Crystal	System	Functional	Remark	Result
tetragonal magnesium fluoride	magnesium-site antimony (Sb_Mg)	HSE06	-	zero phonon line (hole capture at charge 0) 6.74 eV; relaxation energy (hole capture at charge 0) 1.91 eV; mean phonon energy (hole capture at charge 0) 51 meV; lower bound on the Huang Rhys factor (hole capture at charge 0) 37.4; classical barrier to nonradiative capture (hole capture at charge 0) 3.04 eV; emission peak if radiative (hole capture at charge 0) 4.82 eV
the Σ3 (771)/(113)[1-10] asymmetric tilt grain boundary in diamond-cubic Ge	-	HSE06	not checked against measurements; a lower structure may exist; may not be converged	work of separation 2.05 J/m²